Computed values

Compound & System & Method & Remark & Thermochemical threshold energy at 0 K [eV] \\
\hline
Br⁻ production by DEA to gas-phase SnOBr with SnO as the neutral fragment & - & CCSD(T)//ωB97X-D3(BJ) & not checked against measurements & -2.13 \\
the gas-phase dissociative ionization e⁻ + SiH3(OPh) → SiH3 + OPh⁺ + 2 e⁻ & - & CCSD(T)//ωB97X-D3(BJ) & not checked against measurements & 12.52 \\
gas-phase electron-impact dissociative ionization SiBr$_4$ + e⁻ → Br⁺ + SiBr$_3$ + 2e⁻ & - & PBE0-D3(BJ)//ωB97X-D3(BJ) & not checked against measurements & 15.43 \\
gas-phase ion-pair formation e⁻ + Co(NH2)(chd) → Co(chd)⁺ + NH2⁻ + e⁻ & chd: 1,3-cyclohexadiene & r2SCAN-D4//ωB97X-D3(BJ) & not checked against measurements; a ground state's spin is unsure & 8.97 \\
gas-phase EI fragmentation BiF$_3$ + e⁻ → [BiF$_2$]⁺ + F + 2e⁻ & - & PBE0-D3(BJ)//ωB97X-D3(BJ) & not checked against measurements & 13.04 \\
the gas-phase dissociative ionization e⁻ + CHF2O → HCOF⁺ + F + 2 e⁻ & parent molecule: difluoromethoxy radical & ωB97M-V//ωB97X-D3(BJ) & not checked against measurements & 13.35 \\
H⁻ production by DEA to gas-phase NiPr$_2$ with (CH$_3$)$_2$CHNC(CH$_3$)$_2$ as the neutral fragment & parent molecule: diisopropylaminyl radical & PBE0-D3(BJ)//ωB97X-D3(BJ) & not checked against measurements & 0.68 \\
gas-phase EI fragmentation PbF$_4$ + e⁻ → [PbF$_3$]⁺ + F + 2e⁻ & - & r2SCAN-D4//ωB97X-D3(BJ) & not checked against measurements & 13.91 \\